{"formula": "LiAg2VO4", "sg": "Pna21", "xc": "r²SCAN", "calculated E_g [eV]": 1.85}